Simulation summary

Q: What does DFT (PBE) give for In3Al3Sb3PAs2 [#8] (at a pressure of 1 GPa)?
A: The volume is 28.6 Å³ per atom.

Q: What does PBE+D3(BJ) give for SnTiS2Se2 [P2/m] (on the lattice of SnHfS2Se2) (remark: without LO-TO splitting)?
A: The highest zone-center phonon frequency is 314 cm⁻¹.

Task: estimate the DFT (r2SCAN) result for simple cubic Ge [#221].
Answer: bulk modulus 81 GPa
As measured, Ge (Fd-3m) has a bulk modulus of 77.2 GPa (isothermal).

Q: What does DFT (PBE) give for AlB2P3 [#156] (uniaxial [0001] strain of +1%) (remark: doubtful: the gap is so narrow that the bands may be crossed or inverted)?
A: The calculated band gap is 0.10 eV.

Task: estimate the RPBE result for Zn5SSe3Te [#44] ((001) in-plane biaxial strain of +0.8%).
Answer: volume 26.1 Å³ per atom

Task: estimate the DFT (PBE) result for W2Ni [I4/mmm] (on the lattice of W2Mo).
Answer: density of states within about 0.2 eV of the Fermi level 1.413 states/eV per atom and mean Fermi velocity 2.210 10⁵ m/s

Task: estimate the PET-MAD-S 1.6 (machine-learned potential) result for MoAl5 [P6322].
Answer: shear modulus (Hill average) 88.33 GPa, Young's modulus (Hill average) 213.7 GPa, elastic constant C11 235.5 GPa, elastic constant C12 75.38 GPa, elastic constant C13 54.71 GPa and elastic constant C33 264.6 GPa

Q: What does DFT (PBEsol) give for NbVN2 [#51]?
A: The density of states within about 0.4 eV of the Fermi level is 0.349 states/eV per atom.